First-principles data

Crystal, Space group, System, Functional, r²SCAN adsorption energy E_ads of molecularly adsorbed NH3 [eV]
Co2WTiGe2 (110) surface, "I-42d, tetragonal", -, r²SCAN, -1.51
tau1-Al3Fe3Si2 (10-1) surface, -, -, r²SCAN, -1.33
Co8Fe3TiGe4 (110) surface, "Pm-3m, cubic", -, r²SCAN, -1.20
GaY4CaS4 (310) surface, "I4/m, tetragonal", -, r²SCAN, -0.96
Mo7Se8, P31, (10-11) surface, r²SCAN, -1.41
Mo24Se31, R3, (02-21) surface, r²SCAN, -1.37
Zr3P2S2 (201) surface, "Cmmm, orthorhombic", -, r²SCAN, -1.05